{"formula": "zinc-blende GaAs", "case": "Ta-on-Ga substitution (Ta_Ga), charge +1, spin 1/2, about D2d symmetry, nucleus: As with 4 Ga at 2.44 to 2.46 Å, 6.2 Å from the atom with the most spin, mean of 8 alike", "xc": "PBEsol on HSE06 geometries", "remark": "the isotropic part lacks core polarization; in a test radical the isotropic part was over 25% off the all-electron value", "isotropic ⁷⁵As hyperfine coupling a [MHz]": 8.39, "axial ⁷⁵As hyperfine coupling b (A∥ = a + 2b) [MHz]": 0.96}